{"compound": "amorphous form of InGaZnO4", "system": "H atom (neighbours Ga at 1.63 Å (which has 3 O), Zn at 1.84 Å (4 O); nearest O at 2.60 and 2.67 Å) at an O vacancy holding one H (charge +1; as H on metal; the missing O was bonded to 1 In, 1 Ga and 1 Zn; nearest metals Zn at 2.0 Å, Ga at 2.0 Å, In at 2.5 Å, Ga at 2.7 Å and Ga at 3.1 Å)", "method": "HSE06 on r2SCAN geometries", "remark": "such values missed their lab check, which had only other elements; a learned potential made the glass", "quadrupole coupling C_Q of ²H [MHz]": 0.058, "field-gradient asymmetry η": 0.48}
{"compound": "amorphous form of In2O3", "system": "H atom (neighbours In at 1.89 Å (which has 5 O), In at 2.04 Å (5 O); nearest O at 2.60 and 2.61 Å) at interstitial H (charge -1; as H on metal; nearest metals In at 1.9 Å, In at 2.0 Å, In at 2.9 Å, In at 3.1 Å and In at 3.1 Å)", "method": "LAK on r2SCAN geometries", "remark": "such values missed their lab check, which had only other elements; a learned potential made the glass; usually not the lowest form at this charge", "quadrupole coupling C_Q of ²H [MHz]": 0.037, "field-gradient asymmetry η": 0.69}
{"compound": "amorphous indium gallium zinc oxide with an atomic ratio of In:Ga:Zn = 3:1:1", "system": "H atom (neighbours In at 1.70 Å (which has 3 O); nearest O at 2.33 and 2.49 Å; H at 2.29 Å) at an O vacancy holding two H (charge 0; as two H on metals; the missing O was bonded to 3 In and 1 Ga; nearest metals Ga at 1.8 Å, In at 2.3 Å, In at 2.7 Å, In at 2.7 Å and In at 3.4 Å)", "method": "HSE06 on r2SCAN geometries", "remark": "such values missed their lab check, which had only other elements; a learned potential made the glass", "quadrupole coupling C_Q of ²H [MHz]": 0.074, "field-gradient asymmetry η": 0.10}
{"compound": "a-In-Ga-O (cation ratio In:Ga = 3:1)", "system": "H atom (neighbours In at 1.83 Å (which has 4 O), In at 1.97 Å (4 O); nearest O at 2.40 and 2.46 Å) at interstitial H (charge -1; as H on metal; nearest metals In at 1.8 Å, In at 2.0 Å, Ga at 2.4 Å, In at 2.9 Å and In at 3.5 Å)", "method": "HSE06 on r2SCAN geometries", "remark": "such values missed their lab check, which had only other elements; a learned potential made the glass; usually not the lowest form at this charge; includes a lasting rearrangement of the glass; the sign means little, as η is near 1", "quadrupole coupling C_Q of ²H [MHz]": 0.041, "field-gradient asymmetry η": 0.88}
{"compound": "amorphous indium gallium zinc oxide with an atomic ratio of In:Ga:Zn = 2:1:1", "system": "H atom (neighbours Ga at 1.58 Å (which has 4 O); nearest O at 2.56 and 2.61 Å; H at 2.16 Å) at an O vacancy holding two H (charge 0; as two H on metals; the missing O was bonded to 2 Ga and 1 Zn; nearest metals Ga at 1.9 Å, Zn at 1.9 Å, Ga at 2.2 Å, Ga at 2.8 Å and In at 3.6 Å)", "method": "LAK on r2SCAN geometries", "remark": "such values missed their lab check, which had only other elements; a learned potential made the glass; includes a lasting rearrangement of the glass", "quadrupole coupling C_Q of ²H [MHz]": 0.074, "field-gradient asymmetry η": 0.10}
{"compound": "amorphous In-Ga-Zn oxide (In:Ga:Zn = 2:1:2)", "system": "H atom (neighbours Ga at 1.65 Å (which has 3 O), Zn at 1.66 Å (3 O); nearest O at 2.72 and 2.83 Å) at an O vacancy holding one H (charge -1; as H on metal; the missing O was bonded to 1 In, 1 Ga and 1 Zn; nearest metals Ga at 1.8 Å, Zn at 2.0 Å, In at 2.5 Å, Zn at 3.0 Å and Zn at 3.3 Å)", "method": "HSE06 on r2SCAN geometries", "remark": "such values missed their lab check, which had only other elements; a learned potential made the glass; it may ionize in a larger cell; metals trap two of the electrons, and in HSE06 such forms are almost never as stable as charge +1; includes a lasting rearrangement of the glass", "quadrupole coupling C_Q of ²H [MHz]": 0.094, "field-gradient asymmetry η": 0.14}
{"compound": "amorphous In-Ga oxide (In:Ga = 1:5)", "system": "H atom (of a hydroxyl; nearest O at 0.976 and 1.86 Å; its O has Ga at 1.83 Å (which has 4 O), Ga at 2.16 Å (4 O)) at an O vacancy holding two H (charge +2; as one H on metal and a hydroxyl; the missing O was bonded to 3 Ga; nearest metals Ga at 2.0 Å, Ga at 2.2 Å, Ga at 2.6 Å, Ga at 3.2 Å and Ga at 3.4 Å)", "method": "LAK on r2SCAN geometries", "remark": "such values missed their lab check, which had only other elements; a learned potential made the glass", "quadrupole coupling C_Q of ²H [MHz]": 0.255, "field-gradient asymmetry η": 0.09}
{"compound": "amorphous indium gallium zinc oxide with an atomic ratio of In:Ga:Zn = 1:1:2", "system": "H atom (neighbours Ga at 1.66 Å (which has 3 O), Zn at 1.77 Å (3 O); nearest O at 2.79 and 2.84 Å) at an O vacancy holding one H (charge +1; as H on metal; the missing O was bonded to 1 Ga and 2 Zn; nearest metals Ga at 1.8 Å, Zn at 2.0 Å, Zn at 2.5 Å, Zn at 3.5 Å and Zn at 3.7 Å)", "method": "HSE06 on r2SCAN geometries", "remark": "such values missed their lab check, which had only other elements; a learned potential made the glass", "quadrupole coupling C_Q of ²H [MHz]": 0.070, "field-gradient asymmetry η": 0.28}